Calculated properties

At the rev-vdW-DF2 level, Mg_3/InP(110) (clean surface) (lowest total energy among the structures sampled, no cluster-surface reaction) (remark: the same calculation in r2SCAN+rVV10 missed its lab check; may include a change of the surface itself; a cluster fell apart in this method; the flat form isn't level) shows an excess energy per atom relative to the bulk metal of -0.09 eV and a cohesive energy per atom of the adsorbed cluster, including its bonding to the surface, vs. free atoms (positive = bound) of 1.46 eV.
At the rev-vdW-DF2 level, Co_4/α-cristobalite SiO2(101), Cl coverage 4.9 per nm² (lowest total energy among the structures sampled, no cluster-surface reaction) (remark: the same calculation in r2SCAN+rVV10 missed its lab check; may include a change of the surface itself; a lower flat form between the capping groups may have been missed; a much lower form may have been missed; rests on an intact structure that is metastable against reacting with the surface; the flat form may be barely stable, or a saddle) shows an excess energy per atom relative to the bulk metal of 2.77 eV, a cohesive energy per atom of the adsorbed cluster, including its bonding to the surface, vs. free atoms (positive = bound) of 2.40 eV and an energy to split into supported clusters of 2 and 2 atoms of 3.27 eV.